First-principles data

Calculations on a neutral Se-on-Te antisite (site 1 of 3) in MgCd3SeTe3 (R3m) (32-atom cell) with HSEsol yield a theoretical maximum gap around the Fermi energy of 1.403 eV and a theoretical energy gap between occupied and unoccupied states of 1.403 eV. With HSE06 hybrid DFT, we obtain for a NbRh(1 1 0) slab (P2<sub>1</sub>/m) (9.5 Å slab) an electronic DOS in a window of about ±0.2 eV centered on the Fermi energy of 0.690 states/eV per atom.